First-principles data

1. B4ReV3 [Pmm2]: PBE cell volume per atom 9.3 Å^3/atom